Within GGA-PBEsol, bulk diffusion of Si in Ir (remark: the same calculation in r2SCAN missed its lab check) is found to have a migration barrier of the pair of substitutional Si and a vacancy on Ir sites of 1.87 eV.